First-principles data

| Compound | Case | Method | Remark | Total electron-impact ionization cross section at 200 eV [Å²] | Total electron-impact ionization cross section at 500 eV [Å²] | Total electron-impact ionization cross section at 1000 eV [Å²] |
|---|---|---|---|---|---|---|
| gaseous Si(CF3)4 | name: tetrakis(trifluoromethyl)silane | binary-encounter-Bethe (BEB) theory on G0W0 levels//ωB97X-D3(BJ) | not checked against measurements | 19.9 | 13.3 | 8.52 |
| gaseous [ZnF2]2 | name: zinc difluoride dimer | binary-encounter-Bethe (BEB) theory on G0W0 levels//ωB97X-D3(BJ) | not checked against measurements | 9.86 | 7.15 | 4.79 |
| gaseous SiHF2Cl | name: chlorodifluorosilane | binary-encounter-Bethe (BEB) theory on G0W0 levels//ωB97X-D3(BJ) | not checked against measurements | 6.70 | 4.15 | 2.57 |